Computed values

amorphous Ga-Zn oxide (Ga:Zn = 1:2), O atom (bonded to 1 Ga and 2 Zn at 1.81 to 1.88 Å), defect-free, quenched sample 1
functional: HSE06 on r2SCAN geometries
remark: such values missed their lab check; a learned potential made the glass
quadrupole coupling C_Q of ¹⁷O: 4.59 MHz

the reaction BF* + H* → HF* + B* on Ir(111)
functional: RPBE//rev-vdW-DF2
remark: the saddle is only one stage's, and another may be higher; DFT didn't follow the whole path
activation barrier from the separately adsorbed reactants: 2.25 eV

CCHC(C)CO adsorbed on Ru(10-11)
functional: optB88-vdW//rev-vdW-DF2
remark: the same calculation in rev-vdW-DF2 missed its lab check
formation energy (against CH4(g), H2O(g) and H2(g)): 5.52 eV

the gas-phase dissociation InMe(NCO) → In(NCO) + CH3
functional: CCSD(T)//ωB97X-D3(BJ)
remark: not checked against measurements
bond dissociation energy at 0 K: 0.58 eV

amorphous Ga-Zn oxide (Ga:Zn = 1:5), O atom (bonded to 4 Zn; 3.02 Å from the defect) at an O vacancy holding one H (charge -1; as H on metal; the missing O was bonded to 2 Ga and 1 Zn; nearest metals Ga at 1.7 Å, Zn at 1.8 Å, Ga at 2.5 Å, Zn at 3.1 Å and Zn at 3.3 Å)
functional: r²SCAN
remark: such values missed their lab check; a learned potential made the glass; metals trap two of the electrons, and in HSE06 such forms are almost never as stable as charge +1
quadrupole coupling C_Q of ¹⁷O: 2.24 MHz
field-gradient asymmetry η: 0.76

H/Si(110) (H-capped everywhere but the reacting site), band of the antisymmetric C-H stretch of CH3 bonded to Si (2 modes per cell) at the reacting site after the step SiH3CH3(g) → SiH2CH3* + H* (at two bonded surface atoms (bare Si and bare Si)), cell area 1.3 nm²
functional: PBEsol
remark: not checked against measurements; the product may have lower forms; rough, from few k-points
infrared intensity (per cell, summed over both in-plane directions): 2.3 km/mol

free-standing (010) slab of nonpolar orthorhombic (Pbcn) Hf0.5Zr0.5O2 with 6 cation layers, cations ordered in alternating Hf and Zr planes, 2 H2O added to each face of the 26 Å² surface cell, Miller indices for a 4.9 × 5.7 × 5.2 Å cell
functional: HSE06 on r2SCAN+rVV10 geometries
remark: not checked against measurements
energy of the crystal that it was cut from relative to the bulk monoclinic (P21/c) phase: 84.1 meV per cation

alpha-quartz silica, P_Si-Ga_Si, charge -1, spin 1/2, about C1 symmetry, nucleus: Si with 4 O at 1.61 to 1.62 Å, 3.03 Å from the atom with the most spin
functional: HSE06
remark: this charge is never the stable one; the isotropic part lacks core polarization
principal ²⁹Si hyperfine value (smallest in size): 0.45 MHz
principal ²⁹Si hyperfine value (middle in size): 3.59 MHz
principal ²⁹Si hyperfine value (largest in size): 4.41 MHz

a-HfO2 on a-Al2O3, Al atom (bonded to 5 O at 1.81 to 1.92 Å; 0.5 Å into the amorphous Al2O3 from the interface) in a stack
functional: HSE06 ΔSCF
remark: atoms' shifts narrowly missed their lab check; one small model of the interface; the frozen core made Al's shifts 12% off in test molecules
core-level Al 2p binding-energy shift (relative to the mean line inside the amorphous Al2O3): -0.10 eV

amorphous Al2O3 with 7.2 OH per nm², inhibitor layer of hexanethiol (bound by HexSH + OH* → C6H13S* + H2O), 1.11 nm² cell
functional: rev-vdW-DF2//r2SCAN+rVV10
remark: r2SCAN+rVV10 missed its lab check on layers' densities and losses; one patch of a glass that a learned potential made; the slab has a lower form
saturation coverage (until sites run out or further molecules gain over 0.5 eV less than the first): 4.5 molecules per nm²

gaseous GeHMe2, name: hydridodimethylgermanium
functional: B2GP-PLYP-D3(BJ)//ωB97X-D3(BJ)
remark: not checked against measurements
vertical ionization energy: 7.64 eV
adiabatic ionization energy: 6.70 eV
vertical electron affinity: 0.51 eV
adiabatic electron affinity: 1.20 eV
anion vertical detachment energy: 1.74 eV

amorphous Ga-Zn-O with Ga:Zn = 2:1, O atom (bonded to 3 Ga; 2.58 Å from the defect) at an O vacancy holding two H (charge +2; as one H on metal and a hydroxyl; the missing O was bonded to 3 Ga; nearest metals Ga at 1.6 Å, Ga at 2.0 Å, Ga at 2.3 Å, Zn at 3.1 Å and Ga at 3.2 Å)
functional: LAK on r2SCAN geometries
remark: such values missed their lab check; a learned potential made the glass
quadrupole coupling C_Q of ¹⁷O: 5.20 MHz

In-Ga-Zn oxide (amorphous, 1:4:1 metal atomic ratio), interstitial H (charge 0; as a hydroxyl; nearest metals Ga at 2.1 Å, Ga at 2.4 Å, Zn at 2.4 Å, Ga at 2.6 Å and Ga at 3.3 Å)
functional: LAK on r2SCAN geometries
remark: not checked against measurements; a learned potential made the glass; it may ionize in a larger cell; this form is never the stable one in HSE06
standard deviation of the whole ESR pattern from In, Ga and H hyperfine splittings: 87.5 mT
standard deviation of the whole ESR pattern from In, Ga and H hyperfine splittings (without the nucleus that adds most): 7.2 mT
participation ratio of the spin (as a share of a cell of about 170 atoms): 0.032

the gas-phase dissociation BMe2(SiCl3)⁻ → BMe(SiCl3)⁻ + CH3
functional: ωB97M-V//ωB97X-D3(BJ)
remark: not checked against measurements
dissociation energy at 0 K: 3.85 eV

monoclinic Nb6C5 in C2/m, no. 12, DFT-r2SCAN optimised structure, c0 < a0 < b0
functional: HSE06 + Boltzmann transport with a constant relaxation time
remark: the same calculation in r2SCAN missed its lab check on Hall coefficients for a constant mean free path
ordinary weak-field Hall coefficient at 295 K (negative if electron-like) (averaged over directions): -1.81 ×10⁻¹⁰ m³/C

vitreous InGaZnO4, reaction Zn-O + H2O → Zn-OH + H-O of one molecule with one Zn-O bond, at one 2.06 Å bond picked as typical, with the attacked Zn bonded to 5 O, and the leaving O to 1 Ga, 1 Zn and 2 In at angles of 95°, 104° and 125° to the bond
functional: r2SCAN+rVV10
remark: this method missed its lab check on reaction energies; a learned potential made the glass; other bonds change too; the search is unsure in glasses with a metal; the molecule falls apart with no barrier; includes a lasting rearrangement of the glass
free energy of reaction (each gas at 1 bar, 25 °C): 1.52 eV
free energy of reaction (each gas at 1 bar, 400 °C): 2.20 eV
free energy of reaction (each gas at 1 bar, 900 °C): 3.09 eV

Al2Ti in Cmmm, no. 65, vacancies created by randomly removing Ti atoms, c = 6.2/100 per lattice site, or 19% relative to Ti sites only
functional: PBEsol
density: 3.35 g/cm³
volume change from the perfect crystal with as many sites (uncertain by 0.5 points or more): -1.3 %

Lu-doped wurtzite AlN with Lu on 41.7% of cation sites, fully relaxed, one Al28Lu20N48 SQS, uniform switching through the layered hexagonal (P6_3/mmc) structure
functional: r²SCAN
remark: the same calculation in r2SCAN+rVV10 missed its lab check; real films switch at far lower fields
intrinsic coercive field from the path's steepest slope (forward): 15.1 MV/cm
intrinsic coercive field from the path's steepest slope (backward): 17.1 MV/cm

an isolated pair of neutral Na and Co atoms, lowest electronic state found, relative to the separate atoms
functional: scalar-relativistic LDA
remark: not checked against measurements
interaction energy (0.15 Å apart): 10104.3 eV
interaction energy (0.2 Å apart): 5743.2 eV
interaction energy (0.25 Å apart): 3616.8 eV
interaction energy (0.3 Å apart): 2441.2 eV
interaction energy (0.35 Å apart): 1642.1 eV
interaction energy (0.4 Å apart): 1126.8 eV

Si/Ti-terminated (131) surface of C54-type TiSi2 with an adsorbed OH layer (lattice constants a < b < c), surface cell area 1.11 nm²
functional: RPBE//rev-vdW-DF2
remark: not checked against measurements
mean formation energy per adsorbate (0.9 per nm², against H2O(g) and H2(g)): -1.18 eV
mean formation energy per adsorbate (2.7 per nm², against H2O(g) and H2(g)): -1.18 eV
mean formation energy per adsorbate (5.4 per nm², against H2O(g) and H2(g)): -0.87 eV
mean formation energy per adsorbate (8.1 per nm², against H2O(g) and H2(g)): -0.76 eV
mean formation energy per adsorbate (10.9 per nm², against H2O(g) and H2(g)): -0.60 eV

a C dangling bond (backed by three Si) near the interface of SiO2 on 4H-SiC(11-20), 0.8 Å into the 4H-SiC from interface 1, total charge 0, reaction: C• + H2 → C-H + H
functional: HISS + transition-state theory with a kT/h prefactor
remark: one path at one site in one model; the same calculation in HSE06 missed its lab check
log10 of the zero-point-corrected forward rate per second (at 125 °C): 8.8
log10 of the zero-point-corrected forward rate per second (at 400 °C): 10.7
log10 of the zero-point-corrected reverse rate per second (at 125 °C): 6.5
log10 of the zero-point-corrected reverse rate per second (at 400 °C): 9.4

gaseous MoH(CO)2⁺, triplet, cation of: dicarbonylhydridomolybdenum
functional: ωB97X-D3(BJ)
remark: a ground state's spin is unsure
Hirshfeld charge on the Mo atom: 0.83 e
Hirshfeld charge on the H atom: -0.04 e
Hirshfeld charge on each carbonyl ligand: 0.11 e
Hirshfeld spin population on the Mo atom: 1.75
Hirshfeld spin population on the H atom: 0.03
Hirshfeld spin population on each carbonyl ligand: 0.11

LaOs2B2 in Fddd, no. 70, r2SCAN-optimized geometry with lattice parameters a < b < c
functional: r2SCAN + Boltzmann transport with a constant mean free path
remark: not checked against measurements
transverse orbital magnetoresistance Δρ/ρ (averaged over three axes, with field times mean free path at 100 T nm): 1.5 %
transverse orbital magnetoresistance Δρ/ρ (averaged over three axes, with field times mean free path at 1000 T nm): 39 %
longitudinal orbital magnetoresistance Δρ/ρ (averaged over three axes, with field times mean free path at 100 T nm): 0.48 %
longitudinal orbital magnetoresistance Δρ/ρ (averaged over three axes, with field times mean free path at 1000 T nm): 9.5 %

first intermediate in the aqueous cleavage of the Si-O bond of SiF2-O in the ring SiF2O(SiH2O)2 (a cluster model of strained SiO2) by water (helped by H3PO4), 3 further explicit waters, etchant at 1 mol/L, associative path; at this point: adduct
functional: B3LYP-D4/C-PCM
Si-O distance (bond to the leaving group): 1.752 Å